C2H6 adsorbed on Si(100)-(2×1), with one NH2 and one H on each dimer, and every NH2 on the same side of the row (coverage 0.85 per nm², intact) was studied in ωB97M-V//r2SCAN+rVV10 (remark: not checked against measurements), where its adsorption energy (negative if bound) equals -0.25 eV.
MoO2Cl adsorbed on Si-terminated Mo3Si(110) precovered with 8.9 O per nm² (1.35 nm² cell) was studied in r2SCAN+rVV10//rev-vdW-DF2 (remark: the same calculation in rev-vdW-DF2 missed its lab check on clean surfaces; the surface itself rearranges; the layer rearranges into a higher form than its reference, and a lower one may exist; the layer has a lower arrangement that the search missed), where its adsorption energy (negative if bound) equals -4.56 eV and its change in adsorption energy from the clean surface (positive if weaker) equals -0.04 eV.
Within RPBE-D3//r2SCAN+rVV10, RuO4/fluorinated rutile-SnO2(110) (F_t 4.7 nm⁻², F_br 4.7 nm⁻²) (molecular adsorption, coverage 0.78 nm⁻²) (remark: not checked against measurements; depends on the slab's thickness) is found to have an adsorption energy (negative if bound) of -0.34 eV.
adsorbed Al(CH3)3 on Mo(321) with preadsorbed CH3 at 7.2 per nm² (1.11 nm² surface supercell) was studied in r2SCAN+rVV10//rev-vdW-DF2 (remark: the same calculation in rev-vdW-DF2 missed its lab check on clean surfaces; it may split as it lands; the search may have missed a lower arrangement of the layer), where its adsorption energy (negative if bound) equals -0.70 eV.
CH3 adsorbed on the silicon-terminated (112) face of tetragonal MoSi2 already carrying 16.9 silicon adatoms per square nanometer (1.24 nm² surface supercell) was studied in r2SCAN+rVV10//rev-vdW-DF2 (remark: the same calculation in rev-vdW-DF2 missed its lab check on clean surfaces; the surface itself rearranges; the layer rearranges into a lower form than its reference; the layer has a lower arrangement that the search missed), where its adsorption energy (negative if bound) equals -2.96 eV.
Within RPBE-D3//r2SCAN+rVV10, RuCp2 adsorbed on bare monoclinic WO3(001) (molecular adsorption, coverage 0.92 nm⁻²) (remark: not checked against measurements; the gap nearly closes, so it's sensitive to the cell and method) is found to have an adsorption energy (negative if bound) of -0.98 eV.
Within RPBE-D3//r2SCAN+rVV10, MgCp2 adsorbed on a free monolayer of h-BN (coverage 0.74 per nm², intact) (remark: not checked against measurements) is found to have an adsorption energy (negative if bound) of -0.35 eV.
CoCp2 adsorbed on GaN(0001), with OH on three in four of the top Ga atoms and H2O on the rest (coverage 0.95 per nm², intact) was studied in rev-vdW-DF2//r2SCAN+rVV10 (remark: not checked against measurements; the gap nearly closes, so it's sensitive to the cell and method; the slab has an unscreened polarization field; the surface is metastable, as it has a lower form), where its adsorption energy (negative if bound) equals -0.63 eV.
Rh(acetylacetonato)3 on (211)-oriented Rh with predeposited H at an areal density of 10.1 atoms/nm² (1.78 nm² cell, acac: acetylacetonate) was studied in optB88-vdW//rev-vdW-DF2 (remark: the same calculation in rev-vdW-DF2 missed its lab check on clean surfaces), where its adsorption energy (negative if bound) equals -2.18 eV and its change in adsorption energy from the clean surface (positive if weaker) equals 0.80 eV.
Within RPBE//rev-vdW-DF2, adsorbed CO on CoAl(110) (mixed Al/Co termination, O precoverage 11.0 nm⁻²) (0.91 nm² surface supercell) (remark: the same calculation in rev-vdW-DF2 missed its lab check on clean surfaces; the surface itself rearranges; the layer rearranges into a higher form than its reference, and a lower one may exist) is found to have an adsorption energy (negative if bound) of -1.58 eV and a change in adsorption energy from the clean surface (positive if weaker) of 0.32 eV.
CH3CH(CH3)OH adsorbed on Ru(0001) precovered with 2.9 PF3 per nm² (1.02 nm² cell) was studied in r2SCAN+rVV10//rev-vdW-DF2 (remark: the same calculation in rev-vdW-DF2 missed its lab check on clean surfaces), where its adsorption energy (negative if bound) equals -1.24 eV and its change in adsorption energy from the clean surface (positive if weaker) equals -0.13 eV.
Within rev-vdW-DF2, adsorbed CH3 on IrAl(110) (mixed Al/Ir termination, F precoverage 9.8 nm⁻²) (1.02 nm² surface supercell) (remark: this method missed its lab check on clean surfaces; the surface itself rearranges; the layer rearranges into a higher form than its reference, and a lower one may exist; an adsorbed state may be short-lived; the layer has a lower arrangement that the search missed; the search may have missed a lower arrangement of the layer; may include a further rebuilding of the surface) is found to have an adsorption energy (negative if bound) of -2.05 eV and a change in adsorption energy from the clean surface (positive if weaker) of 0.00 eV.
Within RPBE-D3//r2SCAN+rVV10, BCl3 on non-crystalline Si3N4 with surface densities of 4.3 F and 4.3 NH per nm² (molecular adsorption, coverage 0.86 nm⁻²) (remark: not checked against measurements; one small patch, and a learned potential made the glass; the surface is metastable, as it has a lower form) is found to have an adsorption energy (negative if bound) of -0.88 eV.
WF6 on amorphous Ta2O5 with 4.7 OH/nm² (molecular adsorption, coverage 0.79 nm⁻²) was studied in rev-vdW-DF2//r2SCAN+rVV10 (remark: not checked against measurements; one small patch, and a learned potential made the glass; the surface is metastable, as it has a lower form), where its adsorption energy (negative if bound) equals -0.88 eV.
Within r2SCAN+rVV10, HBr on NH2-functionalized α-cristobalite SiO2(101) (4.9 NH2 per nm²) (molecular adsorption, coverage 0.61 nm⁻²) (remark: not checked against measurements; the surface is metastable, as it has a lower form; at best metastable, as a reacted form is lower in r2SCAN+rVV10) is found to have an adsorption energy (negative if bound) of -0.43 eV.
Within rev-vdW-DF2, RuCl2(CO)3 on C2H5-covered, Al-terminated RuAl(100) (C2H5 coverage 3.7 nm⁻²) (1.07 nm² surface supercell) (remark: this method missed its lab check on clean surfaces; the layer rearranges into a higher form than its reference, and a lower one may exist) is found to have an adsorption energy (negative if bound) of -3.49 eV.
CH3Br/HfSi(210) (Si termination, lattice parameters b < c < a) was studied in optB88-vdW//rev-vdW-DF2 (remark: the same calculation in rev-vdW-DF2 missed its lab check), where its adsorption energy (negative if bound) equals -0.90 eV and its formation energy (against CH4(g), HBr(g) and H2(g)) equals -0.17 eV.
Within r2SCAN+rVV10//rev-vdW-DF2, CH3CH2CH2CH3* on Al/Cu-terminated θ-CuAl2(101) (remark: the same calculation in rev-vdW-DF2 missed its lab check) is found to have an adsorption energy (negative if bound) of -0.34 eV and a formation energy (against CH4(g) and H2(g)) of 1.87 eV.
Within r2SCAN+rVV10//rev-vdW-DF2, SiCl4 adsorbed on Si-terminated C54-TiSi2(111) precovered with 13.2 F per nm² (1.36 nm² cell) (remark: the same calculation in rev-vdW-DF2 missed its lab check on clean surfaces; the surface itself rearranges; the layer rearranges into a lower form than its reference; the layer has a lower arrangement that the search missed; the search may have missed a lower arrangement of the layer; may include a further rebuilding of the surface; the layer is metastable) is found to have an adsorption energy (negative if bound) of -0.37 eV and a change in adsorption energy from the clean surface (positive if weaker) of 0.02 eV.
AlFI2 on aluminum-terminated D0₂₃-structured ZrAl3(110) was studied in rev-vdW-DF2 (remark: this method missed its lab check), where its adsorption energy (negative if bound) equals -2.62 eV and its formation energy (against Al(s), HF(g), HI(g) and H2(g)) equals -5.66 eV.
hexafluorobutadiene adsorbed on hydroxylated wurtzite ZnO(0001), with 5.6 bridging OH per nm² (molecular adsorption, coverage 0.92 nm⁻²) was studied in r2SCAN+rVV10 (remark: not checked against measurements; the slab has an unscreened polarization field; a bond of the surface opens), where its adsorption energy (negative if bound) equals -2.60 eV.
SiH2(NHtBu)2 adsorbed on bare hexagonal La2O3(0001) (molecular adsorption, coverage 0.83 nm⁻²) was studied in rev-vdW-DF2//r2SCAN+rVV10 (remark: not checked against measurements), where its adsorption energy (negative if bound) equals -1.39 eV.
Within rev-vdW-DF2, SiH4 on CH3O-covered, Si-terminated TaSi2(10-12) (CH3O coverage 7.9 nm⁻²) (1.53 nm² surface supercell) (remark: this method missed its lab check on clean surfaces; the surface itself rearranges; the layer rearranges into a lower form than its reference; an adsorbed state may be short-lived; it may split as it lands; the layer has a lower arrangement that the search missed; the search may have missed a lower arrangement of the layer; may include a further rebuilding of the surface) is found to have an adsorption energy (negative if bound) of -0.20 eV.
SiHCl3 adsorbed on Ru/Si-terminated CsCl-type RuSi(110) precovered with 2.1 tmm per nm² (0.97 nm² cell, tmm: trimethylenemethane) was studied in rev-vdW-DF2 (remark: this method missed its lab check on clean surfaces; it may split as it lands), where its adsorption energy (negative if bound) equals -0.48 eV.
Within rev-vdW-DF2, Ni(CH2CHCH2)2 adsorbed on Ni-terminated δ-Ni2Si(100) (axes b < a < c) precovered with 7.6 H per nm² (1.05 nm² cell) (remark: this method missed its lab check on clean surfaces) is found to have an adsorption energy (negative if bound) of -2.38 eV.
acetic acid adsorbed on fluorinated bixbyite In2O3(111), with 10.1 F per nm² (molecular adsorption, coverage 0.56 nm⁻²) was studied in ωB97M-V//r2SCAN+rVV10 (remark: not checked against measurements; one of several forms of this termination), where its adsorption energy (negative if bound) equals -1.62 eV.
aniline adsorbed on bare tetragonal W2N(001), of the β-Mo2N type (coverage 0.68 per nm², intact) was studied in rev-vdW-DF2 (remark: the same calculation in r2SCAN+rVV10 missed its lab check; the surface is metastable, as it has a lower form), where its adsorption energy (negative if bound) equals -3.10 eV.
Within RPBE//rev-vdW-DF2, Al(C2H5)3 adsorbed on the Al-terminated Al3Ta(110) surface pre-covered by 15.1 F nm⁻² (1.4 nm² surface supercell) (remark: the same calculation in rev-vdW-DF2 missed its lab check on clean surfaces; the surface itself rearranges; the layer has a lower arrangement that the search missed; the search may have missed a lower arrangement of the layer; may include a further rebuilding of the surface) is found to have an adsorption energy (negative if bound) of -0.06 eV.
Within HSE06-D3//r2SCAN+rVV10, pyrrole adsorbed on bare monoclinic HfO2(-111) (molecular adsorption, coverage 0.76 nm⁻²) is found to have an adsorption energy (negative if bound) of -1.34 eV.
hexafluorobutadiene adsorbed on bare θ-TaN(0001), ending in Ta (coverage 1.12 per nm², intact) was studied in vdW-DF2 (remark: the same calculation in r2SCAN+rVV10 missed its lab check; the surface is metastable, as it has a lower form; at best metastable, as a reacted form is lower in r2SCAN+rVV10), where its adsorption energy (negative if bound) equals -0.39 eV.
Within rev-vdW-DF2, octafluorocyclobutane adsorbed on bare Ni(111) (molecular adsorption, coverage 1.20 nm⁻²) (remark: the same calculation in r2SCAN+rVV10 missed its lab check) is found to have an adsorption energy (negative if bound) of -0.28 eV.
Within r2SCAN+rVV10//rev-vdW-DF2, Nb(CH3)3Cl2 adsorbed on Si-terminated NbSi2(10-12) precovered with 9.8 H per nm² (1.53 nm² cell) (remark: the same calculation in rev-vdW-DF2 missed its lab check on clean surfaces; the layer rearranges into a higher form than its reference, and a lower one may exist) is found to have an adsorption energy (negative if bound) of -0.74 eV and a change in adsorption energy from the clean surface (positive if weaker) of 0.94 eV.